[DFT-PBEsol] In7Si [P21/m]: density ρ = 6.73 g cm⁻³, total DOS at the Fermi energy = 0.38 per eV per atom
[r2SCAN+rVV10] NiCo3S4 [P-3m1]: density ρ = 5.50 g cm⁻³, E_hull (compound itself excluded from the hull) = 12 meV atom⁻¹, atomisation energy per atom = 4.51 eV atom⁻¹, total DOS at the Fermi energy = 0.42 per eV per atom
[DFT (r2SCAN)] B₂CO [P4̄m2]: density ρ = 3.21 g cm⁻³, E_hull (compound itself excluded from the hull) = 182 meV atom⁻¹, atomisation energy per atom = 6.65 eV atom⁻¹
[DFT (r2SCAN)] Ti₂Pt₃Ag [Pbcm]: density ρ = 13.76 g cm⁻³, E_hull (compound itself excluded from the hull) = 29 meV atom⁻¹, atomisation energy per atom = 5.70 eV atom⁻¹, total DOS at the Fermi energy = 0.53 per eV per atom